First-principles data

When a sheet of Janus SnSSe (space group P3m1) (1 layer) is calculated with r²SCAN+D3(BJ), the cleavage energy is 0.29 J/m².

We ran rev-vdW-DF2 on an isolated sheet of tetragonal copper tin oxide CuSnO<sub>2</sub> (space group P4mm, #99) (3 layers thick) and found that its cleavage energy is 0.27 J/m².

When an isolated sheet of monoclinic tin platinum sulfide SnPtS<sub>4</sub> (space group P2/m, #10) (2 layers thick) is calculated with MACE-MPA-0+D3(BJ) (machine-learned potential), the cleavage energy is 0.49 J/m².

When a sheet of 3R-MoS2 (space group R3m) (1 layer) is calculated with rev-vdW-DF2, the cleavage energy is 0.42 J/m².